DFT results

La4O4Se3 [Amm2] by optB86b-vdW -> net magnetic moment 0.0 μB/atom
Ca3GaN3 [P63/m] by DFT-r2SCAN -> bulk modulus 88 GPa
Na3La2(BO3)3 [Amm2] by DFT-HSE06 -> theoretical least direct gap 5.49 eV
ThAs2 [Pnma] by DFT-r2SCAN -> net magnetic moment 0.0 μB/atom
Heusler LiPd2Ge [Fm-3m] by DFT-r2SCAN -> volume 14 Å³/atom
wurtzite InSb [P63mc], Fe on In's site by r2SCAN+rVV10, against HSE06's band edges -> defect's acceptor level, above the valence-band top 0.29 eV, defect's deepest level, from the nearer band edge 0.08 eV
half-Heusler yttrium platinum antimonide by r2SCAN+rVV10 -> formation energy -1.3 eV/atom
WRh [Pmma], (011) surface by DFT-r2SCAN -> surface energy 2.8 J/m2
NbZn5(131) surface [Cmmm] by learned potential, on a structure that it relaxed and DFT didn't -> adsorption energy of CO by a learned potential, on a structure that it relaxed and DFT didn't -1.78 eV
MgZr2N3 [Pnma] by DFT-r2SCAN -> volume 12 Å³/atom
barium thiosilicate (Ba2SiS4) [Pnma] by r2SCAN+rVV10 -> shear modulus 19 GPa, Young's modulus 49 GPa
NaBC [P63/mmc] by DFT-HSE06 -> theoretical band gap 1.9 eV